Calculated properties

clean (010) face of orthorhombic NiSi (Pnma, shortest axis b), surface Ni atom (bonded to 4 Si, and to Cl and Ta of the adsorbate; 0.4 Å above the adsorbate-free surface's top heavy atom) beside reacted TaCl5 (split into Cl3Ta (on Ni and Si) and 2 × Cl (on Si)), surface coverage 0.89 nm⁻²
functional: r2SCAN ΔSCF on r2SCAN+rVV10 geometries
remark: its lab check passed, but had no case like this; the thin slab distorts; the surface is metastable, as it has a lower form; its calibration, in a metal, may not carry over; other products may be lower
Ni 2p3/2 core-level binding energy relative to E_F (calibrated against one experimental peak): 852.96 eV

bare NiAl (110) substrate, surface Ni atom (bonded to 6 Al and 4 Ni, and to Si of the adsorbate; 0.1 Å below the adsorbate-free surface's top heavy atom) beside reacted SiH(NMe2)3 (split into C6H18N3Si (on Al and Ni) and H (on Ni)), surface coverage 1.08 nm⁻²
functional: r2SCAN ΔSCF on r2SCAN+rVV10 geometries
remark: its lab check passed, but had no case like this; other products may be lower
Ni 2p3/2 core-level binding energy relative to E_F (calibrated against one experimental peak): 853.40 eV
Ni 2p3/2 binding energy shift relative to the substrate peak: 0.52 eV
Ni 2p3/2 initial-state shift vs. the substrate line: 0.47 eV
final-state contribution to the Ni 2p3/2 core-level shift relative to the substrate peak: 0.05 eV